Simulation summary

## Ti₂Zr₂HfO₁₀ (space group R3m)
SevenNet-0 (machine-learned potential) results
volume: 10.5 Å³/atom

## Zn₂CuP₂O₈ (space group P-1)
r²SCAN results
volume: 11.1 Å³/atom

## AlIn₄P₂Sb₃ (space group Imm2)
GGA-PBEsol results
volume: 29.5 Å³/atom

## In₂Ag₃Cu₃ (space group R-3m), -1.5% biaxial strain in the (10-10) plane
PET-OMat-S (machine-learned potential) results
volume: 16.6 Å³/atom